First-principles data

low-density amorphous InGaZnO<sub>4</sub> (5.24 g/cm³), H atom (neighbours In at 1.78 Å (which has 4 O), In at 2.14 Å (5 O); nearest O at 2.61 and 2.83 Å) at an O vacancy holding two H (charge 0; as two H on metals; the missing O was bonded to 2 In and 2 Zn; nearest metals In at 1.9 Å, In at 2.2 Å, Zn at 2.3 Å, Zn at 2.3 Å and Ga at 3.4 Å) by r2SCAN (remark: such values missed their lab check, which had only other elements; a learned potential made the glass) => electric quadrupole coupling constant C_Q of the ²H nucleus 0.052 MHz, EFG asymmetry parameter η 0.33